DFT results

| formula | symmetry | case | functional | remark | result | experiment |
|---|---|---|---|---|---|---|
| rhombohedral TiSn3S4Se4 | R3m, no. 160 | - | DFT-r2SCAN | doubtful: it includes the strain energy of another functional's geometry | ΔH_f -0.6 eV per atom | - |
| wurtzite AlN | - | (10-10) facet, 8.1 Å thick film | DFT (LDA) | - | calculated direct band gap 2.729 eV | bulk AlN (wurtzite, P63mc): band gap 6.2 eV (298 K) |